Simulation summary

| compound | symmetry | system | method | remark | result |
|---|---|---|---|---|---|
| TiNiCu | I4mm | Fe substituting for Ni, 1 in 9 | DFT (PBE) | - | near-Fermi-level density of states (DOS, window half-width ≈ 0.4 eV) 0.508 states/eV per atom |
| MnInAl | No. 69 | Al-site Ge, 25% Ge doping | DFT (PBEsol) | - | near-Fermi-level density of states (DOS, window half-width ≈ 0.4 eV) 0.646 states/eV per atom; spin polarisation near the Fermi level -5.05 %; total spin moment ms of the cell 6.582 Bohr magnetons; max. atomic spin moment ms 1.843 Bohr magnetons |
| ZrTa5C6 | No. 164 | neutral vacancy on the C sublattice (site 2 of 3), calculated in a cell of 36 atoms | rev-vdW-DF2 | - | near-Fermi-level density of states (DOS, window half-width ≈ 0.4 eV) 0.295 states/eV per atom |
| W6Re | No. 12 | W-site vanadium (next to 2 Re and 6 W), 8.33% V doping | r2SCAN meta-GGA | - | near-Fermi-level density of states (DOS, window half-width ≈ 0.4 eV) 0.559 states/eV per atom |
| Nb2WCN2 | Amm2 | neutral N vacancy (next to 2 Nb and 4 W), 30-atom cell | r2SCAN meta-GGA | - | near-Fermi-level density of states (DOS, window half-width ≈ 0.4 eV) 0.292 states/eV per atom |
| TiCoSi | No. 157 | Si-site As (next to 3 Co and 6 Ti), site fraction 1/9 | DFT-LDA | - | near-Fermi-level density of states (DOS, window half-width ≈ 0.4 eV) 0.781 states/eV per atom; total spin moment ms of the cell 0.002 Bohr magnetons; max. atomic spin moment ms 0.001 Bohr magnetons |
| TiNbCo6 | No. 123 | - | DFT (PBEsol) | - | near-Fermi-level density of states (DOS, window half-width ≈ 0.4 eV) 1.270 states/eV per atom |
| Pt2SSe3 | No. 156 | Se-site Sb (site 3 of 3), 8.33% Sb doping | PBE+D3(BJ) | doubtful: the average over energy may be far from the value at the Fermi level itself, and can even change the other way | near-Fermi-level density of states (DOS, window half-width ≈ 0.4 eV) 0.233 states/eV per atom |
| TiNbCo4 | F-43m | neutral Ti-on-Co antisite, 24-atom cell | DFT (PBE) | - | near-Fermi-level density of states (DOS, window half-width ≈ 0.4 eV) 1.439 states/eV per atom; spin polarisation near the Fermi level -0.94 % |
| ZrBr3 | No. 193 | - | r2SCAN+rVV10 | doubtful | near-Fermi-level density of states (DOS, window half-width ≈ 0.4 eV) 0.273 states/eV per atom |
| half-Heusler TaCoSb | - | - | r2SCAN meta-GGA | doubtful | near-Fermi-level density of states (DOS, window half-width ≈ 0.4 eV) 0.962 states/eV per atom |
| Hf3TiN4 | No. 8 | - | DFT (PBE) | - | near-Fermi-level density of states (DOS, window half-width ≈ 0.4 eV) 0.292 states/eV per atom |
| PtBi2 | P31m | In substituting for Bi (site 2 of 3), 1 in 18 | r2SCAN meta-GGA | - | near-Fermi-level density of states (DOS, window half-width ≈ 0.4 eV) 0.389 states/eV per atom |
| Lu2Zn17 | No. 166 | Zn-site Al (10-fold site), site fraction 1/34 | r2SCAN meta-GGA | - | near-Fermi-level density of states (DOS, window half-width ≈ 0.4 eV) 0.199 states/eV per atom |
| CaTi2S4 | No. 10 | Ti-site Pb (site 2 of 2), 25% Pb doping | r2SCAN meta-GGA | - | near-Fermi-level density of states (DOS, window half-width ≈ 0.4 eV) 0.397 states/eV per atom |
| WMoCuAl5 | P4/mmm | neutral Cu-on-W antisite, 32-atom cell | optB88-vdW | - | near-Fermi-level density of states (DOS, window half-width ≈ 0.4 eV) 0.222 states/eV per atom |
| TiTaNb4N6 | P3m1 | C substituting for N (site 1 of 6), 16.7% C | MS2 | - | near-Fermi-level density of states (DOS, window half-width ≈ 0.4 eV) 0.352 states/eV per atom |
| WMoAl6 | No. 2 | - | DFT (PBE) | - | near-Fermi-level density of states (DOS, window half-width ≈ 0.4 eV) 0.501 states/eV per atom; spin polarisation near the Fermi level 8.21 %; max. atomic spin moment ms 0.422 Bohr magnetons |
| CoNiSi4 | No. 166 | neutral vacancy on the Si sublattice (10-fold site), calculated in a cell of 24 atoms | DFT (PBEsol) | - | near-Fermi-level density of states (DOS, window half-width ≈ 0.4 eV) 0.300 states/eV per atom |
| TiMo3Al2C2 | No. 156 | C-site B (next to 3 Mo and 3 Ti), site fraction 1/8 | DFT (PBEsol) | - | near-Fermi-level density of states (DOS, window half-width ≈ 0.4 eV) 0.458 states/eV per atom |
| Cu2Al3 | No. 164 | Cu-site In, site fraction 1/12 | r2SCAN meta-GGA | - | near-Fermi-level density of states (DOS, window half-width ≈ 0.4 eV) 0.272 states/eV per atom |
| SnGe9 | R3m | - | GFN1-xTB (tight binding) | - | near-Fermi-level density of states (DOS, window half-width ≈ 0.4 eV) 0.092 states/eV per atom |
| BaPtSi3 | No. 107 | Ba-site K, site fraction 1/5 | r2SCAN meta-GGA | - | near-Fermi-level density of states (DOS, window half-width ≈ 0.4 eV) 0.314 states/eV per atom |
| Ge4CSi3 | No. 156 | - | DFT (PBE) | - | near-Fermi-level density of states (DOS, window half-width ≈ 0.4 eV) 0.111 states/eV per atom; mixing energy relative to Ge5Si3 and C5Si3 in the P3m1 structure 271.4 meV atom⁻¹ |
| Hf3Ti3C2N4 | Cm | neutral C vacancy (next to 2 Hf and 4 Ti), 36-atom cell | DFT (PBEsol) | - | near-Fermi-level density of states (DOS, window half-width ≈ 0.4 eV) 0.321 states/eV per atom |
| Mo3ReS8 | No. 25 | Mo-site vanadium (site 1 of 3), site fraction 1/6 | r2SCAN+rVV10 | - | near-Fermi-level density of states (DOS, window half-width ≈ 0.4 eV) 0.241 states/eV per atom |
| Pt4Se5Te3 | No. 156 | - | PBE+D3(BJ) | - | near-Fermi-level density of states (DOS, window half-width ≈ 0.4 eV) 0.330 states/eV per atom |
| MnFeNi2 | No. 123 | Ni-site Cu, 12.5% Cu doping | DFT (PBE) | doubtful | near-Fermi-level density of states (DOS, window half-width ≈ 0.4 eV) 0.888 states/eV per atom; spin polarisation near the Fermi level -36.04 %; total spin moment ms of the cell 29.55 Bohr magnetons |
| NbMo2TiN4 | No. 10 | - | WC+SOC | - | near-Fermi-level density of states (DOS, window half-width ≈ 0.4 eV) 0.335 states/eV per atom |
| ZnAl2 | No. 164 | Al-site Ga, 25% gallium-substituted, -3% equibiaxial strain in (0001) ∥ cubic {111} | SCAN | - | near-Fermi-level density of states (DOS, window half-width ≈ 0.4 eV) 0.323 states/eV per atom |
| Si2CGe | Cm | N substituting for C (site 1 of 2), 25% N | DFT (PBEsol) | - | near-Fermi-level density of states (DOS, window half-width ≈ 0.4 eV) 0.153 states/eV per atom |
| CaMn2PAs | No. 156 | Ca-site Sr, site fraction 1/6 | r2SCAN meta-GGA | doubtful: it relaxed to a cell whose proportions differ from the given one's by over 8% | near-Fermi-level density of states (DOS, window half-width ≈ 0.4 eV) 0.310 states/eV per atom; spin polarisation near the Fermi level -21.88 %; total spin moment ms of the cell 58.5 Bohr magnetons; max. atomic spin moment ms 4.247 Bohr magnetons |